Calculated properties

formula & symmetry & system & method & remark & result \\
\hline
amorphous ternary oxide containing indium and gallium in a mole ratio of 1 to 1 & - & O atom (bonded to 3 In and 1 Ga at 1.98 to 2.32 Å), defect-free, melt-quenched sample 1 & LAK on r2SCAN geometries & such values missed their lab check; a learned potential made the glass & quadrupole coupling C_Q of ¹⁷O 2.23 MHz \\
amorphous indium gallium zinc oxide with an atomic ratio of In:Ga:Zn = 4:2:3 & - & O atom (bonded to 4 In; 2.66 Å from the defect) at interstitial H (charge -1; as H on metal; nearest metals Zn at 1.6 Å, In at 1.9 Å, In at 2.4 Å, In at 3.1 Å and In at 3.2 Å) & LAK on r2SCAN geometries & such values missed their lab check; a learned potential made the glass; usually not the lowest form at this charge; includes a lasting rearrangement of the glass & quadrupole coupling C_Q of ¹⁷O -3.53 MHz \\
gas-phase dissociation Ni(OMe)2 → Ni(OMe) + OCH3 & - & - & B2GP-PLYP-D3(BJ)//ωB97X-D3(BJ) & not checked against measurements; spin-contaminated; an electronic state is unsure & bond dissociation energy at 0 K 4.00 eV \\
clean Y2O3(111) slab with the bixbyite structure & - & reaction Y(hfac)* + Hhfac(g) → Y(hfac)2* + H* (on O) at a top Y atom (originally bonded to 5 O), lateral cell area of 1.94 nm² & HSE06-D3(BJ)//r2SCAN+rVV10 & not checked against measurements; a state may be metastable & reaction energy of the ligand's uptake -2.28 eV \\
gaseous In(MeCp)Me2 & - & name: dimethyl(methylcyclopentadienyl)indium & ωB97M-V//ωB97X-D3(BJ) & - & change in the cation's energy on relaxing from the neutral's geometry -0.60 eV \\
cyclo[CH2CH2CHCHCH] adsorbed on Mo/Si-terminated tetragonal MoSi2(110) & - & - & rev-vdW-DF2 & this method missed its lab check & formation energy (against CH4(g) and H2(g)) 4.01 eV \\
α-Al2O3 & R-3c & Br on O's site, charge +1, atom: O with 4 Al at 1.75 to 2.07 Å, 3.9 Å from the defect & DFT-r2SCAN & - & Bader charge of O (ground state) -1.67 e; change in the Bader charge of O (from the perfect crystal) 0.00 e \\
bare TiN(100) following bromine adsorption, 8.4 × 10¹⁴ cm⁻² Br added & - & reaction HBr(g) → Br(surface) + 1/2 H2(g), lateral cell area of 0.71 nm² & rev-vdW-DF2//r2SCAN+rVV10 & not checked against measurements & mean reaction energy (from zero up to this coverage) -1.20 eV \\
solid Zn2(C9H18NO)2(Et)2 (C9H18NO has SMILES CC1(C)CCCC(C)(C)N1[O-]) & - & 2 formula units per primitive cell of the C2/c molecular crystal & rev-vdW-DF2 & - & mean Zn-O bond length 1.975 Å; mean Zn-C bond length 1.949 Å; shortest intermolecular H-H contact 2.05 Å; shortest intermolecular C-H contact 2.76 Å; shortest intermolecular C-C contact 3.77 Å \\
the reaction CH3CH2CH2* → CH3CHCH2* + H* on Al-terminated Al3Ta(110) & - & - & r2SCAN+rVV10//rev-vdW-DF2 & not checked against measurements & reaction energy (each species adsorbed separately) 0.90 eV \\
β-Si3N4 & - & pair made of a nitrogen vacancy and magnesium replacing silicon, charge 0, spin 1/2, on the N site with 3 Si at a mean 1.73 Å, about Cs symmetry, nucleus: N with 3 Si at 1.69 to 1.76 Å, 1.69 Å from the atom with the most spin, mean of 2 alike & DD-PBE0 on HSE06 geometries & this charge is never the stable one & isotropic ¹⁴N hyperfine coupling a 5.32 MHz; axial ¹⁴N hyperfine coupling b (A∥ = a + 2b) 1.57 MHz; quadrupole coupling eQVzz/h of ¹⁴N -2.31 MHz; net spin on the atom (in its Voronoi cell) 0.028 electrons \\
Si(100)-(2×1), with one F on each dimer atom & - & etch step (*Si)SiF3 + F2(g) → *SiF + SiF4(g) (F2 breaking the last Si-Si back bond; once the site has reacted with 2 F2), 1.18 nm² cell & r2SCAN+rVV10 & not checked against measurements & reaction energy (from the separated reactants to the separated products) -7.78 eV \\
α-cristobalite SiO2(101) with a surface F concentration of 4.9 × 10¹⁴ atoms/cm² & - & etch step (*O)3SiF + Cl(g) → (*O)2SiClF + *O• (Cl• breaking the Si-O back bond, from the Si side), periodic slab with a lateral area of 1.63 nm² & r2SCAN+rVV10 & - & computed gap of the thin slab with its surface states (before the step) 7.07 eV; computed gap of the thin slab with its surface states (at the transition state) 0.90 eV; computed gap of the thin slab with its surface states (with the products adsorbed) 1.78 eV \\
Y-doped monoclinic Hf0.5Zr0.5O2 (P21/c) with Y on 6.25% of cation sites and charge-compensating vacancies on 1.56% of O sites & - & epitaxially strained to the (001) plane of the polar phase at +3% biaxial strain, in its own lowest-energy orientation, single Hf15Zr15Y2O63 SQS & DFT-PBEsol & not checked against measurements & mean static permittivity (at fixed strain) 19.5; static permittivity normal to the film (at fixed strain, with its long axis in the film's plane and its twofold axis in the film's plane) 21.2; mean optical permittivity 5.01; lowest principal static permittivity (at fixed strain) 17.0; middle principal static permittivity (at fixed strain) 20.2; highest principal static permittivity (at fixed strain) 21.2 \\
[Fe(C4H5O4)(OH)(H2O)4]⁺(aq) & - & octahedral, sextet, ligand bound by 1 carboxyl O, protonated at carboxyl O; ligand, in any protonation state: succinate & ωB97M-V/SMD//B3LYP-D4 with no outer waters & - & HOMO energy -10.570 eV; LUMO energy (may be a diffuse state) -1.141 eV; continuum solvation energy -376.0 kJ/mol; dipole moment (about the center of mass) 14.71 D \\
gaseous Zr(NEtMe)⁻ & - & anion of: (ethylmethylamido)zirconium & ωB97M-V//ωB97X-D3(BJ) & - & ground-state spin multiplicity 3 \\
Ca/Zr co-substituted wurtzite GaN with cation-site fractions of 12.5% Ca and 12.5% Zr & - & fully relaxed Ga36Ca6Zr6N48 supercell, one special quasi-random structure & DFT-PBEsol & not checked against measurements & longitudinal sound speed along c at open circuit 6.71 km/s \\
otherwise hydrogen-terminated Ge(110) surface & - & reaction SiH2Cl* + H* → SiH2* + HCl(g) (elimination from an adsorbed fragment; the group's Cl leaves with the other site's H) at two bonded surface atoms (Ge-SiH2Cl and Ge-H), 1.36 nm² slab cell & r2SCAN+rVV10 & not checked against measurements; other bonds change too & reverse barrier (from the adsorbed products) 0.07 eV; overall barrier (largest rise from any state to a later one, desorption included) 2.50 eV \\
4H-SiC & #186 & cobalt interstitial defect, spin state with total moment 1 μB for defect charge 0 and 0 μB for defect charge -1 & DFT-HSE06 & one charge is never the lowest (negative U); such values missed their lab check & relaxation energy (charge 0, from the geometry of charge -1) 0.35 eV; Huang Rhys factor (charge 0, from the geometry of charge -1) 5.2; effective phonon energy (charge 0, along the 0/-1 configuration coordinate) 59 meV; relaxation energy (charge -1, from the geometry of charge 0) 0.33 eV; Huang Rhys factor (charge -1, from the geometry of charge 0) 4.9; effective phonon energy (charge -1, along the 0/-1 configuration coordinate) 59 meV \\
bare NiAl(110) surface & - & C atom (bonded to 2 F, and to Ni of the surface) of intact adsorbed CF2, adsorption density 1.08 nm⁻² & PBEsol ΔSCF on r2SCAN+rVV10 geometries & its lab check passed, but had no case like this; at best metastable, as a reacted form is lower & core-level C 1s binding energy (from the Fermi level, calibrated to one measured line) 287.24 eV \\
monoclinic ZrO2 & P21/c & In on Zr's site, net spin 2 μB at charge +1 and 1 μB at charge 0 & DFT-HSE06 & the same atoms are lower as another defect; from an extrapolated curve; such values missed their lab check & relaxation energy (charge +1, from the geometry of charge 0) 1.07 eV; Huang Rhys factor (charge +1, from the geometry of charge 0) 28 \\
amorphous ternary oxide containing indium and gallium in a mole ratio of 1 to 2 & - & Ga atom (bonded to 5 O; 3.61 Å from the defect) at an O vacancy (charge 0; the missing O was bonded to 1 In and 3 Ga; nearest metals In at 1.8 Å, Ga at 1.9 Å, Ga at 2.3 Å, Ga at 2.3 Å and Ga at 3.2 Å) & DFT-r2SCAN & not checked against measurements; a learned potential made the glass; with the core hole its sign may differ & initial-state Ga 1s binding-energy shift (relative to its element's mean in the defect-free film) -0.25 eV; initial-state Ga 1s binding-energy shift (relative to the same atom without the defect) -0.14 eV \\
the aqueous cleavage of the Si-O bond of Si(OH)3-OZr(OH)3 (a cluster model of a silicate of Zr) by HF & - & 3 further explicit waters, etchant at 1 mol/L, associative path & ωB97M-V/SMD//B3LYP-D4 & this method missed its lab check; the metal has fewer neighbors than in many solids, so may react far more easily than its film; the metal may hold too few waters; forms with a further bridge, which can be much lower, were left out & Gibbs energy barrier at 25 °C (largest rise from the reactants or any minimum reached first) 64.8 kJ/mol; log10 of the Eyring rate per bond in s⁻¹ (25 °C, 1 mol/L of etchant) 1.4 \\
the reaction SiHF2* → SiHF* + F* on Si-terminated CoSi2(111) & - & - & harmonic transition-state theory on rev-vdW-DF2 & this method missed its lab check on barriers & log10 of the forward rate constant in s⁻¹ (200 °C) 7.6; log10 of the forward rate constant in s⁻¹ (300 °C) 8.4; log10 of the forward rate constant in s⁻¹ (400 °C) 9.0; log10 of the backward rate constant in s⁻¹ (300 °C, per site at unit coverages) 10.3 \\